{"formula": "4H-SiC", "case": "N–N complex (N_i–N_C), quasi-cubic (k) C site, total magnetic moment 1 μB for q = +1 and 0 μB for q = 0, metastable configuration for q = 0", "xc": "hybrid DFT (HSE06)", "remark": "it has rearranged away from the named sites; the carrier changes its orbital on the way; from an extrapolated curve; such barriers missed their lab check, and real ones can be far lower", "classical capture barrier from the configuration-coordinate curves (hole capture at charge 0) [eV]": 0.01}